Computed values

At the PET-OMAD-S (machine-learned potential) level, orthorhombic Mo2 S16 Ti1 W4 Zr1 (Amm2, #38) (remark: doubtful: it includes the strain energy of another functional's geometry) shows a mixing energy relative to W2TiMoS8 and W2ZrMoS8 in the Pmm2 structure of 1.256 meV/atom.